Calculated properties

bcc Mo Σ7(321)[-111] symmetric tilt GB with Ti solute, substitutional solute on the Mo site, 1.08 atoms nm⁻² / r2SCAN + Landauer transport (remark: this method missed its lab check on pure metals' clean boundaries; the solute hardly binds there; the solute's site lies off the boundary plane; may not be converged) / solute-induced increase in specific grain boundary resistance 0.050 fΩ m² / area-normalized resistance 0.816 fΩ m² / mean electron reflection probability 49.3 % / conductance per area from the Landauer formula 0.6041 ×10¹⁵ S/m²